Within PBEsol on HSE06 geometries, a vacancy on the boron sublattice paired with carbon at the nitrogen position in hexagonal BN (at the measured lattice, charge -1, spin 1/2, about C1 symmetry, nucleus: B with 2 N at 1.40 to 1.45 Å and 1 C at 1.56 Å, 1.56 Å from the atom with the most spin) (remark: a lower, rearranged state exists) is found to have a ¹¹B Fermi contact term A_iso of -12.9 MHz, a ¹¹B anisotropic hyperfine constant b (A∥ = a + 2b) of 3.56 MHz, a nuclear quadrupole coupling constant of ¹¹B of 3.68 MHz and a Voronoi atomic spin population ρ of 0.072 electrons. Within RPBE-D3(0) on r²SCAN+rVV10 geometries, one H atom on defective freestanding ML h-BN (single V_B) (remark: barely checked against measurements) is found to have an adsorption energy E_ads at the most favourable site (referenced to the free atom, positive means bound) of 4.90 eV, a ΔE relative to ½ H2, deepest site of -2.62 eV and a lowest-energy-site energy relative to adsorption on the pristine layer of -4.85 eV. Within r²SCAN+rVV10, a gain peak (mostly the O-H stretch of hydrogen-bonded OH bonded to two Hf; the higher in wavenumber of 2 such) in the infrared difference spectrum (after less before, reacting groups only, field normal to the surface, 20 cm-1 line width) of the step O-H* + Si2Cl6 → O-Si(SiCl3)Cl2* + HCl (SiCl3 = trichlorosilyl) on hydroxylated monoclinic HfO2(-111) with terminal and bridging OH densities of 2.3 and 2.3 nm⁻² respectively (simulation cell of 1.3 nm²) (remark: not checked against measurements; the product may have lower forms) is found to have an increase in I_IR per cell, reported as one line of the same peak amplitude of 51 km/mol. Within r²SCAN, an O atom (bonded to 1 In, 1 Ga and 2 Zn; 3.04 Å from the defect) at an O vacancy holding one H (charge +1; as H on metal; the missing O was bonded to 2 In and 1 Ga; nearest metals In at 2.0 Å, Ga at 2.0 Å, In at 2.1 Å, Ga at 3.2 Å and Zn at 3.6 Å) in amorphous In-Ga-Zn oxide (In:Ga:Zn = 2:1:2) (remark: such values missed their lab check; a learned potential made the glass; includes a lasting rearrangement of the glass; the sign means little, as η is near 1) is found to have a C_Q (e²qQ/h) of ¹⁷O of 2.21 MHz and an EFG asymmetry parameter η of 0.91. A substitutional tellurium dopant paired with a substitutional carbon dopant in diamond cubic Si (charge +1, spin 1/2, about C3v symmetry, nucleus: Te with 3 Si at 2.58 Å, part of the defect, 2.97 Å from the atom with the most spin) was studied in r²SCAN on HSE06 geometries (remark: sensitive to the k-mesh; rough, as it's sensitive to the k-mesh; the isotropic part lacks core polarization; in a test radical the isotropic part was over 25% off the all-electron value), where its isotropic hyperfine constant a_iso of tellurium-125 equals -1445 MHz and its anisotropic ¹²⁵Te hyperfine constant b (A∥ = a + 2b) equals -37.3 MHz. The recoil ejection of NH3 from the surface of reconstructed NH2- and NH-terminated amorphous Si3N4 surface with 5.2 HF/nm² added (centre-of-mass kick of 0.5899 eV on NH3 away from the surface along its normal, not covalently bonded, N lying 2.21 Å below the highest atom, 1.16 nm² cell, 0 K, single run) was studied in r²SCAN molecular dynamics (remark: may be off, as the trajectory didn't conserve energy well; a learned potential made the glass), where its magnetization integrated over the atomic spheres of the NH3 at 20.8 fs equals 0.00 Bohr magnetons, its magnetization integrated over the atomic spheres of the NH3 at 41.8 fs equals 0.00 Bohr magnetons, its magnetization integrated over the atomic spheres of the NH3 at 65.8 fs equals 0.00 Bohr magnetons, its magnetization integrated over the atomic spheres of the NH3 at 91.3 fs equals 0.00 Bohr magnetons, its magnetization integrated over the atomic spheres of the NH3 at 119.8 fs equals 0.00 Bohr magnetons and its magnetization integrated over the atomic spheres of the NH3 at 149.8 fs equals 0.00 Bohr magnetons. the gas-phase protolysis MoF5 + N2H4 → Mo(NH2NH)F4 + HF was studied in transition-state theory with Eckart tunneling on CCSD(T)//ωB97X-D3(BJ) (remark: the same calculation in ωB97M-V missed its lab check on rates; overstated, as the saddle lies below the reactants; its basis overbinds saddles with such heavy atoms, so the barrier is probably too low), where its log10 of the high-pressure-limit rate constant (cm³ molecule⁻¹ s⁻¹) at 100 °C equals -9.6, its log10 of the high-pressure-limit rate constant (cm³ molecule⁻¹ s⁻¹) at 200 °C equals -10.4, its log10 of the high-pressure-limit rate constant (cm³ molecule⁻¹ s⁻¹) at 300 °C equals -11.2 and its log10 of the high-pressure-limit rate constant (cm³ molecule⁻¹ s⁻¹) at 400 °C equals -11.7. Within r²SCAN+rVV10, the reaction In-O + NH3 → In-NH2 + H-O of one molecule with one In-O bond in amorphous InGaZnO4 (at one 2.19 Å bond picked as typical, with the attacked In bonded to 6 O, and the leaving O to 4 In at angles of 108°, 112° and 139° to the bond) (remark: this method missed its lab check on reaction energies; a learned potential made the glass; other bonds change too; the search is unsure in glasses with a metal; the attacked bond doesn't fully break) is found to have a reaction free energy (25 °C, 1 bar of each gas) of 2.24 eV, a reaction free energy (400 °C, 1 bar of each gas) of 2.90 eV and a reaction free energy (900 °C, 1 bar of each gas) of 3.73 eV. The recoil ejection of GaCl3 from the surface of initially bare GaAs(110), then modified (added Cl: 8.9 per nm²) (kick along the outward normal to the group GaCl3 as a whole, which has 1 Ga-Cl bond to the surface and whose Ga lies 1.78 Å below the highest atom, 1.35 nm² cell at 0 K, one trajectory after a recoil of 0.6829 eV) was studied in r²SCAN molecular dynamics, where its z(60.88 fs) − z(0) for GaCl3 equals 0.510 Å, its z(136.79 fs) − z(0) for GaCl3 equals 1.02 Å, its z(226.1 fs) − z(0) for GaCl3 equals 1.51 Å, its z(333.27 fs) − z(0) for GaCl3 equals 2.00 Å and its z(471.7 fs) − z(0) for GaCl3 equals 2.51 Å. A freestanding 0.65 nm (11-20) film of MoP [#187] (4 atomic layers thick, top surface covered by an ordered nitrogen overlayer at 5.6 atoms nm⁻²) was studied in r²SCAN (remark: magnetic here, unlike the bulk, perhaps spuriously; functionals differ widely on its moments), where its largest atomic moment, m_max equals 1.38 Bohr magnetons, its minimum local magnetic moment (negative if antiparallel to the largest) equals -0.03 Bohr magnetons and its net total of the atom-resolved magnetic moments (9-atom cell) equals 2.06 Bohr magnetons. Within r²SCAN+rVV10, a lone Nb ad-atom on Ir(100) is found to have a shortest distance to an Ir atom at the most stable adsorption site of 2.50 Å, a height h at the preferred adsorption site, above the top atom of the clean surface of 1.67 Å, a Bader charge at the preferred adsorption site of 1.27 e and a magnitude of the Hirshfeld atomic spin population N↑ − N↓ of the adatom at the minimum-energy site of 0.00 Bohr magnetons. the ZrSSe/SnSe2 heterobilayer (ZrSSe on top, ordered S-Zr-Se from the bottom) under interlayer sliding from AbC AcB to AbC BaC stacking (bottom-up stacking notation, uppercase anions, strained into a commensurate 1×1 cell) was studied in rev-vdW-DF2 (remark: not checked against measurements; sensitive to the choice of valence shells), where its interlayer binding energy in AbC BaC stacking equals 18.08 meV Å⁻², its sliding barrier per cell (AbC BaC start) equals 20.72 meV per unit cell, its sliding barrier per area out of AbC BaC stacking equals 1.682 meV Å⁻², its sliding barrier per cell (AbC AcB start) equals 7.22 meV per unit cell and its peak shear stress τ_max, sliding from the AbC BaC stacking equals 341 MPa. the aqueous cleavage of the Si-O bond of Si(SiH3)3-OH (a cluster model of silicon) by F⁻ (3 added explicit waters, c(etchant) = 1 mol/L, along the associative path) was studied in ωB97M-V/C-PCM//B3LYP-D4 (remark: this method missed its lab check; the change with temperature is unreliable; rough, as its top isn't a saddle), where its log10 of the pseudo-first-order Eyring rate constant per bond in s⁻¹ at 80 °C and 1 mol/L etchant equals -0.7. A Ga atom (bonded to 4 O at 1.82 to 1.89 Å) (the 2nd highest in coupling of 4 such) in amorphous In-Ga-O with In:Ga = 1:5 (defect-free quenched configuration #4) was studied in r²SCAN (remark: such values missed their lab check; a learned potential made the glass), where its ⁷¹Ga NMR quadrupolar coupling parameter C_Q equals 14.1 MHz and its EFG asymmetry parameter η equals 0.49. Within PBEsol on r²SCAN geometries, an Mo atom inserted into amorphous Ta50Si20N30 (seeded in the largest open-volume sites and relaxed, site-averaged) (remark: the same calculation in r2SCAN missed its lab check; a learned potential made the glass; the glass settled further at some sites; a lower path may be missing; an estimate, as the glass settled further at some sites; single hops understate the barrier to diffusion) is found to have a solution energy at the transition state of the lowest-barrier hop (bulk Mo reference) of 2.24 eV. the reaction Ti(N(CH3)2)3* → Ti(N(CH3)2)2* + N(CH3)2* on Si/Ti-terminated C54-TiSi2(131) (axes a < b < c) was studied in RPBE//rev-vdW-DF2 (remark: this method puts whole depositions too far uphill), where its surface reaction energy ΔE, each adsorbate in its own cell equals -0.30 eV. Within r²SCAN with a full core hole, an O atom (of a hydroxyl; neighbours In at 2.26 Å (which has 6 O), In at 2.32 Å (6 O); H at 0.973 Å; 0.97 Å from the defect) at interstitial H (charge +1; as a hydroxyl; nearest metals In at 2.5 Å, Ga at 2.6 Å, In at 2.6 Å, Ga at 2.8 Å and In at 2.8 Å) in amorphous In-Ga oxide (In:Ga = 2:1) (remark: such values missed their lab check; a learned potential made the glass) is found to have an O K-edge XANES onset shift (same atom, with defect minus without) of 1.54 eV and a change in oxygen K-edge X-ray absorption centroid energy from that of the same atom without the defect of 0.84 eV. Cadmium at the carbon position in CN4Si2 [#41] was studied in r²SCAN with HSE06 band edges (remark: a further charge may be stable), where its most positive stable charge equals 3 e and its lowest stable defect charge state equals -2 e. Within DD-PBE0 on HSE06 geometries, nitrogen at the oxygen position paired with aluminum at the silicon position in zircon (O4SiZr) (charge +3, spin 1/2, about C1 symmetry, nucleus: Si with 4 O at 1.62 to 1.64 Å, 3.04 Å from the atom with the most spin) is found to have a Voronoi atomic spin population ρ of 0.001 electrons. SiH3SiHSiH3 adsorbed on Si-terminated MnP-type RhSi(011) (axes b < a < c) precovered with 12.6 Si per nm² (1.58 nm² cell) was studied in rev-vdW-DF2 (remark: the search may have missed a lower arrangement of the layer), where its shortest bond from adsorbate Si to surface Si equals 2.36 Å, its max. Si-H bond length (adsorbate) equals 1.51 Å and its d(Si–Si) in the adsorbate equals 2.35 Å. A surface C atom (bonded to 3 Si, and to C of the adsorbate; 0.1 Å above the adsorbate-free surface's top heavy atom) beside intact adsorbed acetic acid on bare 4H-SiC(11-20) (adsorbate coverage of 0.93 per nm²) was studied in r²SCAN on r²SCAN+rVV10 geometries (remark: at best metastable, as a reacted form is lower), where its Q_Bader of C (ground state) equals -2.05 e and its Bader charge on C in the core-hole state, including the charge of the hole equals -1.98 e. Within RPBE//r²SCAN+rVV10, the reaction MeOH → OMe* + H* (dissociative adsorption) on bare (10-10)-oriented wurtzite ZnO substrate (surface supercell of 1.34 nm²) (remark: not checked against measurements) is found to have an adsorption energy before reaction, E(adsorbed) − E(separated) of -0.70 eV, a reaction energy ΔE, separated reactants → product of -0.32 eV and an energy of reaction from isolated reactants to product, at the best site identified of -0.69 eV. a near-interface O vacancy with 2 N substituted for 2 O beside it, for amorphous Al2O3 on amorphous InGa3Zn2O8 (0.7 Å into the a-Al2O3 from interface 1) was studied in HSE (remark: one site in one model; shallow levels aren't counted; the defect moves or rebonds away from this site; includes a wider rearrangement of the stack; a more oxidized form may be more stable), where its lowest-formation-energy charge state with the Fermi level at the valence band edge of amorphous InGa3Zn2O8 equals 6 e. Within r²SCAN on HSE06 geometries, aluminum at the germanium position in quartz-type GeO2 (charge 0, spin 1/2, about C1 symmetry, nucleus: Ge with 4 O at 1.72 to 1.75 Å, 3.97 Å from the atom with the most spin) (remark: HSE06, which gave the structure, may spread the hole too far; the isotropic part lacks core polarization) is found to have an isotropic ⁷³Ge hyperfine constant of 6.14 MHz and a ⁷³Ge anisotropic hf coupling A_aniso (A∥ = A_iso + 2A_aniso) of -0.07 MHz. H_i in amorphous SnO2 (156-atom model no. 1) was studied in r²SCAN (remark: a learned potential made the glass; not checked against measurements; the RPA puts such levels lower in energy), where its conduction band minimum minus the (+1/-1) transition level from the lowest formation energy over sites in each charge state (only the hydride included for -1) equals -1.51 eV. Within PBE0-D3(BJ)/SMD//B3LYP-D4, the aqueous cleavage of the Si-O bond of Si(OH)2-O in the ring Si(OH)2O(SiH2O)3 (a cluster model of SiO2) by HF (3 further explicit waters, etchant at 1 mol/L, an alternative to the lowest path found, associative path) (remark: this method missed its lab check) is found to have a ΔG‡(25 °C, largest rise from reactants or any earlier minimum) of 58.0 kJ mol⁻¹. Mn_2 cluster supported on a MoTe2 monolayer (not reacted with the substrate) was studied in HSE06+D3(BJ)//r²SCAN+rVV10 (remark: the same calculation in r2SCAN+rVV10 missed its lab check; an atom lies within the surface; rests on an intact structure that is metastable against reacting with the surface; its magnetic state differs between methods; the flat form isn't level), where its E(heaped or upright) − E(flat-lying) equals 1.83 eV. Within HSE, Al on La's site next to a vacancy of O in hexagonal La2O3 [P-3m1] (charge -2, spin 1, on the O site with 4 La at a mean 2.39 Å, about C1 symmetry, nucleus: O with 4 La at 2.32 to 2.43 Å, 4.65 Å from the atom with the most spin, mean of 2 alike) (remark: the ground state is unsure; probably depends on the cell's size) is found to have a ¹⁷O A-tensor eigenvalue of smallest magnitude of 0.58 MHz, an intermediate-magnitude principal value of the ¹⁷O hyperfine tensor of 0.85 MHz, a principal component of A(¹⁷O) with the largest absolute value of -5.25 MHz and a core correction A_1c to the ¹⁷O Fermi-contact hyperfine coupling of 1.42 MHz. Within LAK with a full core hole on r²SCAN geometries, the O atom (of those within 4 Å) whose 1s level changes most at an O vacancy (charge 0) in amorphous In-Ga-Zn oxide (In:Ga:Zn = 1:3:6) (remark: such values missed their lab check; a learned potential made the glass; some sites may ionize in a larger cell; some sites include a lasting rearrangement of the glass) is found to have a dispersion (1 s.d.) of oxygen K-edge X-ray absorption centroids across 33 sites of 0.22 eV, an O K-edge XAS centroid (528–548 eV, 1 eV broadening, calibrated to the measured ZnO peak), averaged over the 3 sites bonded to 1 Ga and 2 Zn of 538.56 eV, an O K-edge XAS centroid (528–548 eV, 1 eV broadening, calibrated to the measured ZnO peak), averaged over the 9 sites bonded to 1 Ga and 3 Zn of 538.70 eV, a centre of gravity of the oxygen K-edge absorption spectrum over 528–548 eV, with 1 eV broadening and calibration to the measured peak of ZnO, averaged across the 5 sites with 1 In, 1 Ga and 2 Zn as bonded neighbours of 538.58 eV and an O K-edge XAS centroid (528–548 eV, 1 eV broadening, calibrated to the measured ZnO peak), averaged over the 3 sites bonded to 1 In and 3 Zn of 538.40 eV. Fluorine at the nitrogen position paired with aluminum at the gallium position in wurtzite GaN [#186] (charge +1, spin 1/2, about Cs symmetry, nucleus: N with 4 Ga at 1.94 to 1.95 Å, 1.94 Å from the atom with the most spin, mean of 2 alike) was studied in HSE (remark: this charge is never the stable one), where its ¹⁴N HFC principal value A_ii (lowest in magnitude) equals 16.4 MHz, its intermediate-magnitude principal value of the ¹⁴N hyperfine tensor equals 16.5 MHz, its principal ¹⁴N hyperfine coupling constant of largest magnitude equals 23.2 MHz and its part of the ¹⁴N hyperfine constant a_iso due to core-electron spin polarization equals -1.87 MHz. Within HSE06 on r²SCAN geometries, an O atom (bonded to 1 In, 1 Ga and 1 Zn; 1.68 Å from the defect) at interstitial H (charge +1; as a hydroxyl; nearest metals Zn at 2.4 Å, Ga at 2.4 Å, In at 2.4 Å, In at 2.5 Å and Zn at 2.6 Å) in amorphous In-Ga-Zn oxide (In:Ga:Zn = 5:1:3) (remark: such values missed their lab check; a learned potential made the glass) is found to have a C_Q (e²qQ/h) of ¹⁷O of 3.37 MHz. Within r²SCAN, rhodium diffusion by exchange with a vacancy in NV [#187] (occupying the V lattice site, associated with a missing V atom) (remark: not checked against measurements) is found to have a solute–vacancy binding energy (positive = attractive) of 0.71 eV.